Calculated properties

PET-OMat-S+D3(BJ) (machine-learned potential) run on CsLiH4SO5 in Cm, +3% biaxial strain in the (001) plane, other dimensions held finished: energy relative to the unstrained cell = 5.558 meV/atom, mean in-plane stress, positive in tension = 1.697 GPa
PET-OMat-S (machine-learned potential) run on TaSiC₂ in P3m1, uniaxially strained by -3% along [11-20] finished: energy relative to the unstrained cell = 10.84 meV/atom, uniaxial stress, positive in tension = -9.573 GPa
SevenNet-0 (machine-learned potential) run on LaYAl2O6 in I-42m, -3% biaxial strain in the (001) plane finished: energy relative to the unstrained cell = 19.62 meV/atom, mean in-plane stress, positive in tension = -10.29 GPa
PET-OMat-S (machine-learned potential) run on ZrNbN₂ in P4/mmm, uniaxially strained by +2% along [001] finished: energy relative to the unstrained cell = 6.561 meV/atom, uniaxial stress, positive in tension = 8.681 GPa
PET-OMat-S (machine-learned potential) run on HfSnO4 in Cmmm, -1.5% biaxial strain in the (001) plane finished: energy relative to the unstrained cell = 5.826 meV/atom, mean in-plane stress, positive in tension = -4.973 GPa
rigid-ion Morse (force field) run on MgZn2O3 in Cmc21, -3% uniaxial strain along [010] finished: energy relative to the unstrained cell = 3.117 meV/atom, uniaxial stress, positive in tension = -2.728 GPa
DFT (PBE) run on Pb3ZrTi2O9 in P4mm, +1.2% biaxial strain in the (100) plane finished: energy relative to the unstrained cell = 1.345 meV/atom, mean in-plane stress, positive in tension = 1.245 GPa
PET-OMAD-S (machine-learned potential) run on HfTi₃O₈ in Immm, uniaxially strained by +0.75% along [010] finished: energy relative to the unstrained cell = 0.692 meV/atom, uniaxial stress, positive in tension = 2.755 GPa